Calculated properties

Calculations on an unsupported 6-cation-layer ZrO2 (-111) slab cleaved from the monoclinic P21/c phase (double-sided H2O adsorption, 2 per side per 44 Å² cell) with one-shot HSE06 on r2SCAN+rVV10 orbitals and geometries (remark: not checked against measurements) yield a relative energy (references: bulk monoclinic P21/c and free H2O, 0 K) of 50.3 meV per cation.